Within r²SCAN, NiAs-type scandium monotelluride (-2% biaxial strain parallel to (11-20)) is found to have a minimum optical phonon frequency ω_min at the Γ point (imaginary modes negative) of 123.0 1/cm.